interstitially incorporated O2 molecule in amorphous InGaZnO4 prepared by melt quenching at 270 K/ps, mean of void-adjacent sites by DD-PBE0 (remark: a learned potential made the glass; not checked against measurements; it may sooner change its charge at most sites; a lower hop is often missed; one hop doesn't show how mobile it is) → lowest single-hop barrier (charge 0, O2 moves to another place) 1.60 eV